Simulation summary

When Fe3Ga2Ge3Si (Cmcm) is calculated with SevenNet-0 (machine-learned potential), the volume is 13.9 Å³/atom. We ran r²SCAN on a neutral vacant In site (VIn) in Cl6In2MnPb (R-3) (30-atom supercell, referenced to the pure elements) and found that its defect formation energy is 1.75 eV.